DFT results

compound, case, method, remark, spin-up channel area-specific resistance [fΩ m²], specific resistance of the spin-down channel [fΩ m²]
(101)-twinned MnP-type NiSi with Ni replaced by Mo at the twin boundary, 1.98 at/nm² of solute, PBEsol + Landauer transport, the same calculation in r2SCAN missed its lab check on pure metals' clean boundaries; a lower structure may exist; the solute changed the boundary's structure; what a magnetic solute adds depends strongly on the functional; the functionals differ on the solute's moment; may not be converged; its magnetic state is unsure, 4.22, 4.22